Simulation summary

With r²SCAN, we obtain for Rb substituting for Sr (6-fold site) in Sr3SiO5 [P4/ncc] (1 in 12) (remark: doubtful) a total spin magnetic moment of the cell of 1 Bohr magnetons.